First-principles data

Task: estimate the r2SCAN result for Al1 Au6 Mg8 [R-3].
Answer: shear modulus of elasticity 35 GPa and Young's modulus (Y) 92 GPa

Q: What does r2SCAN+rVV10 give for Hf7 N8 W1 [Fm-3m]?
A: The shear modulus of elasticity is 166 GPa and the Young's modulus (Y) is 419 GPa.

Task: estimate the r2SCAN result for Ge1 Pt3 Sr1 [P4/nmm].
Answer: shear modulus of elasticity 55 GPa and Young's modulus (Y) 146 GPa

Task: estimate the r2SCAN result for Cu4 Ge4 Sc1 Y2 [Immm].
Answer: shear modulus of elasticity 74 GPa and Young's modulus (Y) 181 GPa

Q: What does r2SCAN+rVV10 give for O7 Sc2 Sn2 [P2_1/m]?
A: The shear modulus of elasticity is 37 GPa and the Young's modulus (Y) is 94 GPa.

Q: What does r2SCAN give for rhombohedral barium cyanamide?
A: The shear modulus of elasticity is 9 GPa and the Young's modulus (Y) is 25 GPa.

Task: estimate the PBEsol result for La1 Ni1 Sn1 [Pnma].
Answer: shear modulus of elasticity 34 GPa and Young's modulus (Y) 89 GPa

Task: estimate the PBEsol result for Cr9CoB6 [I4/m].
Answer: shear modulus of elasticity 192 GPa and Young's modulus (Y) 480 GPa

Q: What does r2SCAN+rVV10 give for Pd5HgSb [P4/mmm]?
A: The shear modulus of elasticity is 43 GPa and the Young's modulus (Y) is 118 GPa.

Q: What does r2SCAN+rVV10 give for Ca1 S4 Sn3 [Cm]?
A: The shear modulus of elasticity is 20 GPa and the Young's modulus (Y) is 52 GPa.

Q: What does r2SCAN give for Ba1 Pt5 Si12 [C2/m]?
A: The shear modulus of elasticity is 71 GPa and the Young's modulus (Y) is 183 GPa.

Task: estimate the LDA result for ZrGe (zirconium monogermanide) [Pnma].
Answer: shear modulus of elasticity 82 GPa and Young's modulus (Y) 208 GPa

Q: What does r2SCAN+rVV10 give for In1 S3 Sc1 [Cmc2_1]?
A: The shear modulus of elasticity is 20 GPa and the Young's modulus (Y) is 51 GPa.

Q: What does r2SCAN+rVV10 give for Sc6SbS5 [C2/m]?
A: The shear modulus of elasticity is 57 GPa and the Young's modulus (Y) is 143 GPa.

Q: What does r2SCAN give for Ag9 Ge2 N1 O11 [P1]?
A: The shear modulus of elasticity is 13 GPa and the Young's modulus (Y) is 38 GPa.

Task: estimate the r2SCAN result for HT-TbTiGe.
Answer: shear modulus of elasticity 59 GPa and Young's modulus (Y) 145 GPa